C15 Cu2Mg / RPBE / lowest Γ-point phonon frequency excluding acoustic modes (imaginary reported as negative) 96.56 1/cm